Simulation summary

Q: What does HSE06 on r2SCAN geometries give for an O atom (bonded to 1 In, 1 Ga and 2 Zn; 2.74 Å from the defect) at interstitial H (charge +1; as a hydroxyl; nearest metals In at 2.4 Å, In at 2.6 Å, Zn at 2.8 Å, Zn at 2.8 Å and Ga at 2.8 Å) in a-InGaZnO4 (cooling rate 270 K/ps) (remark: such values missed their lab check; a learned potential made the glass)?
A: The quadrupole coupling C_Q of ¹⁷O is -2.51 MHz.

Q: What does LAK on r2SCAN geometries give for an O atom (bonded to 2 Ga and 1 Zn; 3.90 Å from the defect) at interstitial H (charge +1; as a hydroxyl; nearest metals Zn at 2.4 Å, Zn at 2.4 Å, Zn at 2.5 Å, Ga at 2.6 Å and Ga at 2.7 Å) in amorphous Ga-Zn oxide (Ga:Zn = 1:1) (remark: such values missed their lab check; a learned potential made the glass; includes a lasting rearrangement of the glass)?
A: The quadrupole coupling C_Q of ¹⁷O is 5.41 MHz.

Q: What does r2SCAN give for an O atom (bonded to 1 In, 1 Ga and 1 Zn; 3.31 Å from the defect) at an O vacancy holding one H (charge +1; as H on metal; the missing O was bonded to 1 In, 1 Ga and 2 Zn; nearest metals Zn at 2.0 Å, Zn at 2.0 Å, Ga at 2.2 Å, In at 2.9 Å and Zn at 3.1 Å) in non-crystalline In–Ga–Zn oxide with [In]:[Ga]:[Zn] = 2:1:2 (remark: such values missed their lab check; a learned potential made the glass; includes a lasting rearrangement of the glass; the sign means little, as η is near 1)?
A: The quadrupole coupling C_Q of ¹⁷O is 4.21 MHz and the field-gradient asymmetry η is 0.92.

Q: What does r2SCAN give for an O atom (bonded to 3 In and 1 Zn at 2.16 to 2.32 Å) in non-crystalline In–Ga–Zn oxide with [In]:[Ga]:[Zn] = 4:2:3 (defect-free, melt-quenched sample 5) (remark: such values missed their lab check; a learned potential made the glass)?
A: The quadrupole coupling C_Q of ¹⁷O is 3.71 MHz and the field-gradient asymmetry η is 0.67.